Al-doped ferroelectric ZrO₂ (Pca21, 6.25% cation substitution, 1.56% of O sites vacant for charge compensation) with dopants filling adjacent (001) cation planes one after another, stress-free Zr₃₀Al₂O₆₃ supercell, uniform polarization switching through the Pbcm phase, oxygen passing through the cation planes | PBEsol (remark: not checked against measurements) | ferroelectric switching barrier: 108.3 meV per formula unit | ΔE between final and initial polarization states, E_final − E_initial, with dopants kept on their original sites: -0.1 meV per formula unit | half the switched polarization along c: 69.1 μC/cm²
Al/Mo co-substituted Pca2₁ HfO₂ (Al on 6.25% of cation sites, Mo on 3.12% of cation sites), fully relaxed, one Hf₂₉Al₂MoO₆₄ SQS, uniform switching through the tetragonal P4_2/nmc structure | HSE06 on r2SCAN+rVV10 geometries (remark: not checked against measurements; the tetragonal structure is distorted) | ferroelectric switching barrier: 35.9 meV per formula unit